Relaxed structures from a DFT study of Ni substituting for Al at the Σ5 (310)[001] symmetric tilt grain boundary in L12 Al3Sc

They can include metastable forms and reference structures, such as a clean host or a free molecule. Learned potentials proposed many of the starting structures, and made any amorphous part.

A periodic cell (Al131NiSc44), relaxed in r2SCAN with the first 24 atoms held:
176
Lattice="8.1732 0 0 4.0866 12.923 0 0 0 29.1493" pbc="T T T"
Al 3.065 8.679 0.652
Al 7.152 8.679 0.652
Al 3.065 2.18 0.864
Al 7.152 2.18 0.864
Al 1.022 0.281 1.239
Al 5.108 0.281 1.239
Al 5.108 6.674 1.205
Al 9.195 6.674 1.205
Al 3.065 4.714 1.862
Al 7.152 4.714 1.862
Sc 7.152 11.267 1.947
Sc 11.238 11.267 1.947
Al 3.065 8.885 27.265
Al 7.152 8.885 27.265
Al 3.065 2.257 27.366
Al 7.152 2.257 27.366
Sc 5.108 10.694 28.375
Sc 9.195 10.694 28.375
Al 7.152 12.734 28.604
Al 11.238 12.734 28.604
Sc 5.108 3.984 28.725
Sc 9.195 3.984 28.725
Al 3.065 6.12 28.768
Al 7.152 6.12 28.768
Al 5.108 9.312 2.435
Al 9.195 9.311 2.435
Al 1.022 2.918 2.508
Al 5.109 2.917 2.508
Sc 3.066 7.356 3.22
Sc 7.151 7.356 3.22
Al 3.066 0.918 3.265
Al 7.152 0.918 3.265
Al 5.108 5.426 3.855
Al 9.195 5.427 3.856
Al 5.107 11.906 3.859
Al 9.194 11.905 3.859
Sc 3.065 3.514 4.545
Sc 7.152 3.514 4.546
Al 7.149 9.947 4.495
Al 11.239 9.947 4.495
Al 1.021 1.558 5.169
Al 5.108 1.558 5.173
Al 5.108 8.012 5.154
Al 9.195 8.013 5.151
Al 3.064 6.077 5.822
Al 7.151 6.077 5.822
Sc 7.151 12.536 5.808
Sc 11.236 12.536 5.808
Al 9.194 10.589 6.445
Al 5.107 4.144 6.481
Al 9.194 4.142 6.482
Al 5.107 10.593 6.452
Al 3.061 2.193 7.128
Al 7.153 2.193 7.128
Sc 3.064 8.653 7.114
Sc 7.149 8.653 7.114
Al 9.194 6.719 7.746
Al 5.106 0.25 7.766
Al 1.02 0.258 7.755
Al 5.107 6.718 7.755
Sc 3.061 4.78 8.43
Sc 7.151 4.781 8.43
Al 7.165 11.232 8.399
Al 11.22 11.232 8.399
Al 1.019 2.833 9.084
Al 5.106 2.833 9.079
Al 5.106 9.281 9.06
Al 9.193 9.285 9.053
Sc 3.064 0.87 9.701
Sc 7.147 0.871 9.701
Al 3.05 7.354 9.754
Al 7.162 7.354 9.754
Al 5.105 11.88 10.33
Al 5.105 5.461 10.368
Al 9.192 5.465 10.376
Al 9.192 11.862 10.457
Sc 7.159 9.933 10.938
Sc 11.225 9.932 10.938
Al 3.063 3.425 11.021
Al 7.149 3.424 11.021
Al 1.02 1.478 11.667
Al 5.107 1.506 11.659
Al 5.106 8.048 11.746
Al 9.192 8.153 11.839
Sc 3.063 6.021 12.375
Sc 7.149 6.022 12.375
Al 7.204 12.361 12.387
Al 11.182 12.362 12.385
Al 5.106 4.022 12.681
Al 9.192 4.022 12.683
Al 5.106 10.645 12.785
Ni 9.195 10.742 12.816
Sc 3.068 2.198 13.788
Sc 7.143 2.199 13.789
Al 5.107 0.112 13.993
Al 1.02 0.168 14.024
Sc 3.019 8.977 14.089
Sc 7.192 8.976 14.09
Al 5.107 6.828 14.185
Al 9.194 6.786 14.195
Al 5.11 4.263 15.21
Al 9.197 4.251 15.213
Al 9.191 10.721 15.268
Al 5.105 10.73 15.429
Al 3.071 6.261 15.767
Al 7.145 6.26 15.767
Al 7.151 12.653 15.812
Al 11.239 12.653 15.812
Al 5.109 8.222 16.424
Al 9.195 8.238 16.408
Sc 1.022 1.681 16.51
Sc 5.107 1.671 16.495
Al 3.067 3.625 16.994
Al 7.15 3.624 16.994
Al 7.17 10.028 17.039
Al 11.216 10.028 17.039
Sc 5.109 5.582 17.776
Sc 9.195 5.584 17.77
Al 5.107 12.026 17.809
Al 9.194 12.001 17.768
Al 3.067 1.027 18.406
Al 7.15 1.026 18.406
Al 3.065 7.513 18.404
Al 7.152 7.513 18.404
Al 1.023 2.987 19.05
Al 5.109 2.984 19.046
Sc 5.107 9.425 19.083
Sc 9.194 9.42 19.093
Al 3.064 4.922 19.707
Al 7.151 4.922 19.707
Al 7.152 11.37 19.705
Al 11.235 11.37 19.706
Sc 1.022 0.39 20.35
Sc 5.109 0.386 20.342
Al 5.108 6.856 20.373
Al 9.195 6.852 20.372
Al 3.066 2.334 20.997
Al 7.15 2.334 20.997
Al 3.067 8.786 21.028
Al 7.149 8.786 21.027
Sc 5.109 4.275 21.669
Sc 9.195 4.275 21.669
Al 5.108 10.727 21.668
Al 9.195 10.728 21.668
Al 3.066 6.211 22.304
Al 7.152 6.211 22.305
Al 7.153 12.66 22.294
Al 11.237 12.66 22.294
Al 1.022 1.684 22.934
Al 5.108 1.684 22.933
Sc 5.109 8.145 22.985
Sc 9.195 8.146 22.983
Al 3.066 3.634 23.608
Al 7.152 3.634 23.608
Al 7.152 10.084 23.631
Al 11.24 10.083 23.631
Sc 5.108 12.035 24.241
Sc 9.195 12.034 24.241
Al 5.109 5.569 24.308
Al 9.195 5.569 24.307
Al 3.066 1.028 24.87
Al 7.152 1.028 24.87
Al 3.067 7.464 24.931
Al 7.153 7.463 24.931
Sc 1.022 2.969 25.479
Sc 5.109 2.968 25.48
Al 5.108 9.487 25.584
Al 9.195 9.487 25.584
Al 7.151 11.403 26.221
Al 11.238 11.403 26.221
Al 3.065 4.863 26.335
Al 7.152 4.863 26.334
Al 1.021 0.446 26.892
Al 5.108 0.446 26.892
Sc 5.108 6.899 26.937
Sc 9.195 6.899 26.936

A periodic cell (Al131NiSc44), relaxed in r2SCAN with the first 24 atoms held:
176
Lattice="8.1732 0 0 4.0866 12.923 0 0 0 29.1493" pbc="T T T"
Al 3.065 8.679 0.652
Al 7.152 8.679 0.652
Al 3.065 2.18 0.864
Al 7.152 2.18 0.864
Al 1.022 0.281 1.239
Al 5.108 0.281 1.239
Al 5.108 6.674 1.205
Al 9.195 6.674 1.205
Al 3.065 4.714 1.862
Al 7.152 4.714 1.862
Sc 7.152 11.267 1.947
Sc 11.238 11.267 1.947
Al 3.065 8.885 27.265
Al 7.152 8.885 27.265
Al 3.065 2.257 27.366
Al 7.152 2.257 27.366
Sc 5.108 10.694 28.375
Sc 9.195 10.694 28.375
Al 7.152 12.734 28.604
Al 11.238 12.734 28.604
Sc 5.108 3.984 28.725
Sc 9.195 3.984 28.725
Al 3.065 6.12 28.768
Al 7.152 6.12 28.768
Al 5.108 9.31 2.437
Al 9.195 9.31 2.437
Al 1.022 2.919 2.508
Al 5.109 2.919 2.508
Sc 3.066 7.354 3.223
Sc 7.152 7.354 3.223
Al 3.065 0.92 3.261
Al 7.153 0.92 3.261
Al 5.108 5.426 3.862
Al 9.195 5.426 3.86
Al 5.108 11.905 3.857
Al 9.195 11.905 3.857
Sc 3.066 3.515 4.547
Sc 7.152 3.515 4.547
Al 7.152 9.945 4.496
Al 11.237 9.945 4.496
Al 1.022 1.562 5.166
Al 5.109 1.561 5.164
Al 5.108 8.009 5.159
Al 9.195 8.007 5.16
Al 3.064 6.075 5.829
Al 7.152 6.074 5.829
Sc 7.15 12.54 5.798
Sc 11.238 12.54 5.798
Al 5.108 10.591 6.446
Al 9.195 10.591 6.447
Al 5.108 4.143 6.488
Al 9.195 4.146 6.486
Al 3.069 2.198 7.126
Al 7.147 2.198 7.127
Sc 3.064 8.647 7.123
Sc 7.15 8.647 7.123
Al 1.02 0.263 7.747
Al 5.107 0.264 7.747
Al 5.107 6.708 7.761
Al 9.195 6.708 7.77
Sc 3.061 4.772 8.449
Sc 7.153 4.772 8.448
Al 7.148 11.238 8.381
Al 11.239 11.238 8.381
Al 1.02 2.832 9.079
Al 5.106 2.842 9.101
Al 5.107 9.278 9.06
Al 9.193 9.284 9.054
Sc 3.062 0.887 9.693
Sc 7.151 0.887 9.693
Al 3.055 7.342 9.762
Al 7.159 7.342 9.763
Al 5.106 11.893 10.322
Al 9.193 11.887 10.315
Al 9.192 5.415 10.429
Al 5.106 5.454 10.38
Sc 7.152 9.94 10.924
Sc 11.234 9.939 10.924
Al 3.018 3.431 11.071
Al 7.196 3.431 11.071
Al 1.021 1.538 11.681
Al 5.108 1.51 11.666
Al 5.106 8.047 11.78
Al 9.193 8.033 11.799
Al 7.151 12.461 12.328
Al 11.234 12.461 12.329
Sc 3.074 6.013 12.382
Sc 7.14 6.013 12.383
Al 5.107 4.025 12.692
Al 5.106 10.649 12.797
Al 9.192 10.647 12.798
Al 9.194 4.046 12.954
Sc 3.081 2.211 13.836
Sc 7.133 2.211 13.837
Al 1.02 0.17 14.019
Al 5.107 0.165 14.037
Al 9.195 6.716 14.213
Al 5.108 6.766 14.231
Sc 3.062 8.917 14.152
Sc 7.153 8.916 14.152
Al 5.11 4.224 15.22
Ni 9.194 4.47 15.308
Al 5.107 10.73 15.441
Al 9.193 10.73 15.44
Al 3.016 6.141 15.736
Al 7.201 6.14 15.737
Al 7.15 12.656 15.817
Al 11.24 12.655 15.817
Sc 1.02 1.679 16.449
Al 5.11 8.205 16.433
Al 9.197 8.21 16.416
Sc 5.108 1.68 16.509
Al 2.978 3.646 16.865
Al 7.237 3.646 16.867
Al 7.152 10.017 17.067
Al 11.235 10.016 17.065
Sc 5.108 5.568 17.76
Sc 9.194 5.586 17.789
Al 5.107 12.034 17.81
Al 9.194 12.024 17.815
Al 3.055 1.048 18.399
Al 7.162 1.047 18.4
Al 3.065 7.496 18.39
Al 7.151 7.496 18.39
Al 1.021 2.986 19.036
Al 5.109 2.996 19.029
Sc 5.107 9.417 19.091
Sc 9.194 9.418 19.095
Al 3.063 4.909 19.692
Al 7.152 4.91 19.693
Al 7.151 11.373 19.712
Al 11.237 11.373 19.711
Sc 5.109 0.398 20.341
Sc 1.022 0.391 20.353
Al 5.108 6.846 20.364
Al 9.195 6.847 20.371
Al 3.061 2.337 20.995
Al 7.154 2.337 20.994
Al 3.065 8.784 21.027
Al 7.152 8.783 21.028
Sc 5.108 4.273 21.661
Sc 9.195 4.273 21.672
Al 5.109 10.728 21.668
Al 9.196 10.729 21.668
Al 3.066 6.208 22.302
Al 7.151 6.208 22.302
Al 7.153 12.664 22.294
Al 11.237 12.664 22.294
Al 1.022 1.687 22.934
Al 5.108 1.687 22.93
Sc 5.109 8.146 22.982
Sc 9.196 8.144 22.982
Al 3.066 3.636 23.606
Al 7.151 3.636 23.607
Al 7.153 10.083 23.629
Al 11.239 10.083 23.629
Sc 5.109 12.035 24.239
Sc 9.196 12.036 24.239
Al 5.108 5.569 24.305
Al 9.195 5.57 24.308
Al 3.066 1.029 24.87
Al 7.153 1.029 24.87
Al 3.067 7.463 24.93
Al 7.153 7.463 24.93
Sc 1.022 2.97 25.48
Sc 5.108 2.969 25.479
Al 5.108 9.486 25.583
Al 9.195 9.486 25.583
Al 7.151 11.404 26.221
Al 11.238 11.404 26.221
Al 3.066 4.863 26.334
Al 7.151 4.863 26.335
Al 1.021 0.446 26.891
Al 5.108 0.447 26.892
Sc 5.108 6.899 26.936
Sc 9.195 6.899 26.937

A slab (Al131NiSc44), relaxed in r2SCAN with the first 24 atoms held:
176
Lattice="8.1732 0 0 4.0866 12.923 0 0 0 42.1" pbc="T T F"
Al 3.065 2.261 19.645
Al 7.152 2.261 19.645
Al 3.065 8.894 19.55
Al 7.152 8.894 19.55
Sc 5.108 10.706 20.662
Sc 9.195 10.706 20.662
Al 7.152 12.741 20.888
Al 11.238 12.741 20.888
Sc 5.108 3.992 20.997
Sc 9.195 3.992 20.997
Al 3.065 6.126 21.046
Al 7.152 6.126 21.046
Al 3.065 8.679 22.084
Al 7.152 8.679 22.084
Al 3.065 2.187 22.296
Al 7.152 2.187 22.296
Al 5.108 6.667 22.637
Al 9.195 6.667 22.637
Al 1.022 0.276 22.675
Al 5.108 0.276 22.675
Al 3.065 4.716 23.289
Al 7.152 4.716 23.289
Sc 7.152 11.261 23.374
Sc 11.238 11.261 23.374
Al 9.196 6.759 6.515
Al 5.107 6.868 6.491
Sc 2.948 9.119 6.752
Sc 7.269 9.117 6.751
Al 9.196 4.275 7.469
Al 5.107 4.369 7.466
Al 5.11 11.008 7.527
Al 7.453 12.261 7.854
Al 10.94 12.262 7.857
Al 3.086 6.367 8.176
Al 7.133 6.368 8.174
Ni 9.198 10.502 8.278
Sc 1.022 1.507 8.512
Sc 5.108 1.68 8.592
Al 9.193 8.206 8.829
Al 5.106 8.331 8.774
Al 3.044 3.626 9.264
Al 7.169 3.627 9.263
Al 7.128 10.051 9.479
Al 11.266 10.051 9.481
Sc 5.109 5.607 10.133
Sc 9.196 5.619 10.124
Al 5.108 11.972 10.059
Al 9.195 12.024 10.093
Al 3.066 1.006 10.569
Al 7.151 1.005 10.569
Al 3.077 7.52 10.753
Al 7.142 7.521 10.754
Al 1.023 2.959 11.248
Al 5.11 2.97 11.275
Sc 5.109 9.424 11.491
Sc 9.196 9.427 11.468
Al 3.061 4.881 11.997
Al 7.157 4.881 11.997
Al 7.147 11.385 12.012
Al 11.244 11.385 12.013
Sc 1.023 0.399 12.609
Sc 5.109 0.391 12.605
Al 5.111 6.84 12.709
Al 9.197 6.837 12.707
Al 3.064 2.327 13.237
Al 7.153 2.327 13.237
Al 3.061 8.787 13.374
Al 7.155 8.788 13.374
Sc 9.196 4.249 13.957
Sc 5.109 4.255 13.953
Al 5.11 10.74 13.982
Al 9.196 10.738 13.986
Al 3.065 6.194 14.624
Al 7.153 6.194 14.623
Al 7.154 12.678 14.573
Al 11.237 12.678 14.573
Al 1.022 1.685 15.206
Al 5.109 1.683 15.205
Sc 5.109 8.144 15.296
Sc 9.196 8.14 15.298
Al 3.065 3.63 15.893
Al 7.152 3.629 15.892
Al 7.154 10.087 15.935
Al 11.238 10.087 15.936
Sc 5.109 12.043 16.526
Sc 9.195 12.044 16.534
Al 5.108 5.564 16.605
Al 9.195 5.563 16.607
Al 3.065 1.034 17.15
Al 7.152 1.034 17.151
Al 3.066 7.457 17.23
Al 7.152 7.457 17.23
Sc 1.022 2.965 17.762
Sc 5.109 2.966 17.763
Al 5.109 9.494 17.877
Al 9.195 9.494 17.88
Al 7.152 11.413 18.507
Al 11.24 11.413 18.508
Al 3.066 4.865 18.62
Al 7.153 4.864 18.621
Al 1.022 0.453 19.177
Al 5.109 0.454 19.178
Sc 5.108 6.908 19.226
Sc 9.195 6.909 19.225
Al 1.021 2.923 23.929
Al 5.107 2.923 23.93
Al 5.109 9.308 23.863
Al 9.196 9.308 23.864
Sc 3.065 7.354 24.644
Sc 7.151 7.354 24.644
Al 3.064 0.915 24.686
Al 7.15 0.915 24.686
Al 5.107 5.429 25.287
Al 9.194 5.429 25.287
Al 5.109 11.904 25.281
Al 9.196 11.904 25.281
Al 7.152 9.945 25.919
Al 11.239 9.945 25.919
Sc 3.063 3.516 25.958
Sc 7.15 3.516 25.958
Al 1.02 1.565 26.587
Al 5.107 1.565 26.587
Al 5.108 8.012 26.576
Al 9.195 8.012 26.576
Al 3.063 6.079 27.248
Al 7.15 6.079 27.248
Sc 7.152 12.541 27.221
Sc 11.238 12.541 27.221
Al 5.107 4.146 27.904
Al 9.193 4.146 27.904
Al 5.108 10.597 27.869
Al 9.194 10.597 27.869
Al 3.064 2.208 28.544
Al 7.15 2.208 28.544
Sc 3.065 8.655 28.533
Sc 7.151 8.655 28.533
Al 1.022 0.277 29.169
Al 5.109 0.277 29.169
Al 5.108 6.727 29.181
Al 9.194 6.727 29.181
Al 7.152 11.25 29.813
Al 11.238 11.25 29.813
Sc 3.064 4.791 29.867
Sc 7.151 4.791 29.867
Al 1.022 2.849 30.499
Al 5.108 2.849 30.499
Al 5.108 9.301 30.47
Al 9.194 9.301 30.47
Sc 3.065 0.907 31.114
Sc 7.151 0.907 31.114
Al 3.064 7.376 31.182
Al 7.151 7.376 31.182
Al 5.109 11.906 31.744
Al 9.195 11.906 31.744
Al 5.108 5.422 31.834
Al 9.195 5.422 31.834
Sc 7.152 9.973 32.37
Sc 11.239 9.973 32.369
Al 3.064 3.471 32.478
Al 7.151 3.471 32.478
Al 1.022 1.52 33.117
Al 5.108 1.52 33.117
Al 5.107 8.034 33.09
Al 9.193 8.034 33.09
Sc 3.064 6.075 33.779
Sc 7.151 6.075 33.779
Al 7.151 12.476 33.857
Al 11.238 12.476 33.857
Al 5.108 4.102 34.297
Al 9.194 4.102 34.297
Al 5.11 10.725 34.255
Al 9.197 10.725 34.255
Sc 3.064 2.188 35.085
Sc 7.151 2.188 35.085
Al 1.02 0.212 35.593
Al 5.106 0.212 35.593

A slab (Al131NiSc44), relaxed in r2SCAN with the first 24 atoms held:
176
Lattice="8.1732 0 0 4.0866 12.923 0 0 0 42.1" pbc="T T F"
Al 3.065 2.261 19.645
Al 7.152 2.261 19.645
Al 3.065 8.894 19.55
Al 7.152 8.894 19.55
Sc 5.108 10.706 20.662
Sc 9.195 10.706 20.662
Al 7.152 12.741 20.888
Al 11.238 12.741 20.888
Sc 5.108 3.992 20.997
Sc 9.195 3.992 20.997
Al 3.065 6.126 21.046
Al 7.152 6.126 21.046
Al 3.065 8.679 22.084
Al 7.152 8.679 22.084
Al 3.065 2.187 22.296
Al 7.152 2.187 22.296
Al 5.108 6.667 22.637
Al 9.195 6.667 22.637
Al 1.022 0.276 22.675
Al 5.108 0.276 22.675
Al 3.065 4.716 23.289
Al 7.152 4.716 23.289
Sc 7.152 11.261 23.374
Sc 11.238 11.261 23.374
Al 5.145 6.845 6.526
Al 9.16 6.844 6.526
Sc 3.066 8.987 6.631
Sc 7.154 9.212 6.72
Al 5.135 4.334 7.465
Al 9.168 4.334 7.464
Al 4.841 11.144 7.468
Al 9.466 11.148 7.463
Al 7.154 12.392 8.008
Al 3.067 6.379 8.155
Al 7.153 6.402 8.195
Sc 0.968 1.576 8.527
Sc 5.162 1.574 8.53
Ni 11.24 12.392 8.576
Al 5.101 8.375 8.782
Al 9.2 8.376 8.782
Al 3.064 3.618 9.23
Al 7.151 3.65 9.274
Al 11.239 10.096 9.435
Al 7.153 10.092 9.461
Al 5.068 11.985 10.05
Al 9.236 11.983 10.049
Sc 5.104 5.643 10.115
Sc 9.201 5.643 10.113
Al 3.066 0.984 10.537
Al 7.153 0.993 10.568
Al 3.066 7.564 10.722
Al 7.153 7.547 10.753
Al 1.016 2.962 11.235
Al 5.117 2.961 11.236
Sc 5.109 9.427 11.5
Sc 9.196 9.426 11.501
Al 3.065 4.888 11.981
Al 7.152 4.89 11.982
Al 7.152 11.38 11.995
Al 11.239 11.387 12.022
Sc 1.035 0.392 12.611
Sc 5.097 0.392 12.611
Al 5.106 6.839 12.701
Al 9.2 6.839 12.701
Al 3.065 2.331 13.226
Al 7.152 2.323 13.231
Al 3.064 8.791 13.378
Al 7.151 8.789 13.377
Sc 5.108 4.248 13.941
Sc 9.196 4.248 13.941
Al 5.11 10.744 13.992
Al 9.196 10.743 13.992
Al 3.065 6.193 14.618
Al 7.152 6.191 14.615
Al 7.152 12.682 14.577
Al 11.239 12.678 14.578
Al 1.023 1.686 15.204
Al 5.107 1.686 15.203
Sc 5.109 8.142 15.294
Sc 9.196 8.142 15.295
Al 3.065 3.629 15.887
Al 7.152 3.63 15.886
Al 7.153 10.089 15.937
Al 11.239 10.09 15.937
Sc 5.109 12.047 16.535
Sc 9.196 12.047 16.535
Al 5.109 5.562 16.6
Al 9.194 5.562 16.599
Al 3.065 1.036 17.149
Al 7.152 1.036 17.148
Al 3.065 7.455 17.227
Al 7.152 7.456 17.227
Sc 1.022 2.967 17.762
Sc 5.109 2.967 17.762
Al 5.108 9.494 17.879
Al 9.196 9.495 17.879
Al 7.153 11.413 18.509
Al 11.239 11.413 18.508
Al 3.066 4.865 18.618
Al 7.152 4.864 18.619
Al 1.022 0.455 19.177
Al 5.109 0.455 19.177
Sc 5.109 6.907 19.223
Sc 9.195 6.907 19.222
Al 1.021 2.923 23.929
Al 5.107 2.923 23.929
Al 5.109 9.308 23.863
Al 9.196 9.307 23.863
Sc 3.065 7.353 24.644
Sc 7.151 7.353 24.644
Al 3.064 0.915 24.686
Al 7.151 0.915 24.686
Al 5.107 5.429 25.287
Al 9.194 5.429 25.287
Al 5.109 11.903 25.281
Al 9.196 11.903 25.281
Al 7.152 9.945 25.919
Al 11.238 9.945 25.919
Sc 3.063 3.515 25.958
Sc 7.15 3.515 25.958
Al 1.02 1.564 26.587
Al 5.107 1.564 26.587
Al 5.108 8.012 26.575
Al 9.195 8.012 26.575
Al 3.063 6.079 27.248
Al 7.15 6.079 27.248
Sc 7.152 12.54 27.221
Sc 11.238 12.54 27.221
Al 5.107 4.145 27.903
Al 9.193 4.145 27.903
Al 5.108 10.596 27.869
Al 9.194 10.596 27.869
Al 3.063 2.207 28.544
Al 7.15 2.207 28.544
Sc 3.065 8.654 28.533
Sc 7.151 8.654 28.533
Al 1.022 0.276 29.169
Al 5.108 0.276 29.169
Al 5.107 6.726 29.18
Al 9.194 6.726 29.18
Al 7.152 11.249 29.812
Al 11.238 11.249 29.812
Sc 3.064 4.79 29.867
Sc 7.151 4.79 29.866
Al 1.022 2.849 30.499
Al 5.108 2.849 30.499
Al 5.108 9.3 30.47
Al 9.194 9.3 30.47
Sc 3.065 0.906 31.114
Sc 7.151 0.906 31.114
Al 3.064 7.375 31.181
Al 7.151 7.375 31.181
Al 5.109 11.906 31.744
Al 9.195 11.906 31.744
Al 5.108 5.421 31.834
Al 9.195 5.421 31.834
Sc 7.152 9.972 32.37
Sc 11.239 9.972 32.369
Al 3.064 3.47 32.478
Al 7.15 3.47 32.478
Al 1.022 1.519 33.117
Al 5.108 1.519 33.117
Al 5.107 8.033 33.09
Al 9.193 8.033 33.09
Sc 3.064 6.074 33.779
Sc 7.151 6.074 33.779
Al 7.151 12.475 33.857
Al 11.238 12.475 33.857
Al 5.108 4.101 34.297
Al 9.194 4.101 34.297
Al 5.11 10.724 34.255
Al 9.197 10.724 34.255
Sc 3.064 2.187 35.085
Sc 7.151 2.187 35.085
Al 1.02 0.211 35.593
Al 5.106 0.211 35.593

A slab (Al131NiSc44), relaxed in r2SCAN with the first 24 atoms held:
176
Lattice="8.1732 0 0 4.0866 12.923 0 0 0 42.1" pbc="T T F"
Al 3.065 2.261 19.645
Al 7.152 2.261 19.645
Al 3.065 8.894 19.55
Al 7.152 8.894 19.55
Sc 5.108 10.706 20.662
Sc 9.195 10.706 20.662
Al 7.152 12.741 20.888
Al 11.238 12.741 20.888
Sc 5.108 3.992 20.997
Sc 9.195 3.992 20.997
Al 3.065 6.126 21.046
Al 7.152 6.126 21.046
Al 3.065 8.679 22.084
Al 7.152 8.679 22.084
Al 3.065 2.187 22.296
Al 7.152 2.187 22.296
Al 5.108 6.667 22.637
Al 9.195 6.667 22.637
Al 1.022 0.276 22.675
Al 5.108 0.276 22.675
Al 3.065 4.716 23.289
Al 7.152 4.716 23.289
Sc 7.152 11.261 23.374
Sc 11.238 11.261 23.374
Al 5.114 6.754 6.569
Al 9.19 6.756 6.569
Sc 7.151 8.956 6.719
Sc 3.064 8.929 6.783
Al 5.102 4.269 7.511
Al 9.2 4.271 7.513
Al 5.06 10.735 7.732
Al 9.243 10.734 7.731
Al 7.152 12.421 8.053
Al 3.066 6.254 8.186
Al 7.153 6.316 8.216
Al 11.238 12.419 8.174
Sc 1.028 1.59 8.613
Sc 5.105 1.591 8.611
Al 5.05 8.271 8.845
Al 9.248 8.27 8.845
Al 3.064 3.614 9.313
Al 7.15 3.617 9.299
Ni 11.238 10.079 9.347
Al 7.153 10.024 9.454
Al 5.043 11.953 10.083
Al 9.26 11.953 10.082
Sc 5.108 5.61 10.151
Sc 9.196 5.611 10.152
Al 3.066 0.987 10.614
Al 7.152 1.035 10.63
Al 3.065 7.62 10.648
Al 7.153 7.519 10.763
Al 1.023 2.962 11.294
Al 5.11 2.962 11.294
Sc 5.11 9.423 11.461
Sc 9.195 9.424 11.46
Al 11.239 11.348 11.91
Al 3.065 4.888 12.01
Al 7.152 4.881 12.017
Al 7.152 11.37 12.001
Sc 1.022 0.381 12.611
Sc 5.11 0.381 12.612
Al 5.101 6.847 12.709
Al 9.204 6.846 12.709
Al 3.065 2.325 13.254
Al 7.152 2.324 13.261
Al 3.065 8.789 13.353
Al 7.151 8.791 13.363
Sc 5.106 4.258 13.966
Sc 9.199 4.258 13.966
Al 5.102 10.733 13.97
Al 9.206 10.732 13.971
Al 3.066 6.199 14.631
Al 7.152 6.197 14.623
Al 7.152 12.672 14.574
Al 11.239 12.664 14.563
Al 1.024 1.683 15.21
Al 5.106 1.682 15.21
Sc 5.107 8.144 15.293
Sc 9.198 8.145 15.292
Al 3.065 3.628 15.899
Al 7.153 3.633 15.899
Al 7.153 10.088 15.928
Al 11.239 10.085 15.929
Sc 5.106 12.041 16.526
Sc 9.199 12.041 16.525
Al 5.109 5.566 16.61
Al 9.195 5.566 16.61
Al 7.152 1.033 17.147
Al 3.065 1.031 17.151
Al 3.065 7.46 17.23
Al 7.152 7.458 17.227
Sc 1.022 2.965 17.765
Sc 5.109 2.965 17.765
Al 5.108 9.495 17.876
Al 9.196 9.495 17.876
Al 7.153 11.412 18.505
Al 11.239 11.412 18.505
Al 3.066 4.866 18.622
Al 7.152 4.865 18.623
Al 1.022 0.452 19.176
Al 5.109 0.452 19.175
Sc 5.109 6.911 19.227
Sc 9.194 6.911 19.227
Al 1.021 2.923 23.929
Al 5.107 2.923 23.929
Al 5.109 9.308 23.863
Al 9.195 9.308 23.864
Sc 3.065 7.354 24.644
Sc 7.151 7.354 24.644
Al 3.064 0.916 24.686
Al 7.15 0.915 24.686
Al 5.107 5.429 25.287
Al 9.194 5.429 25.287
Al 5.109 11.904 25.281
Al 9.196 11.904 25.281
Al 7.152 9.945 25.919
Al 11.238 9.945 25.919
Sc 3.063 3.516 25.958
Sc 7.15 3.515 25.958
Al 1.02 1.565 26.587
Al 5.107 1.564 26.587
Al 5.108 8.012 26.576
Al 9.195 8.012 26.576
Al 3.063 6.079 27.248
Al 7.15 6.079 27.248
Sc 7.152 12.541 27.221
Sc 11.238 12.541 27.221
Al 5.107 4.146 27.904
Al 9.193 4.146 27.904
Al 5.107 10.597 27.869
Al 9.194 10.597 27.869
Al 3.064 2.208 28.544
Al 7.15 2.208 28.544
Sc 3.065 8.654 28.533
Sc 7.151 8.654 28.533
Al 1.022 0.277 29.169
Al 5.108 0.276 29.169
Al 5.107 6.727 29.18
Al 9.194 6.727 29.18
Al 7.152 11.25 29.813
Al 11.238 11.25 29.813
Sc 3.064 4.791 29.867
Sc 7.151 4.791 29.867
Al 1.022 2.849 30.499
Al 5.108 2.849 30.499
Al 5.108 9.301 30.47
Al 9.194 9.301 30.47
Sc 3.065 0.907 31.114
Sc 7.151 0.907 31.114
Al 3.064 7.376 31.181
Al 7.151 7.376 31.181
Al 5.108 11.906 31.744
Al 9.195 11.906 31.743
Al 5.108 5.421 31.834
Al 9.195 5.421 31.834
Sc 7.152 9.973 32.369
Sc 11.239 9.973 32.369
Al 3.064 3.471 32.478
Al 7.15 3.471 32.478
Al 1.022 1.52 33.117
Al 5.108 1.52 33.117
Al 5.107 8.034 33.09
Al 9.193 8.034 33.09
Sc 3.064 6.075 33.779
Sc 7.151 6.075 33.779
Al 7.151 12.476 33.857
Al 11.238 12.476 33.857
Al 5.107 4.102 34.297
Al 9.194 4.102 34.297
Al 5.11 10.725 34.255
Al 9.197 10.725 34.255
Sc 3.064 2.188 35.085
Sc 7.151 2.188 35.085
Al 1.019 0.212 35.593
Al 5.106 0.212 35.593
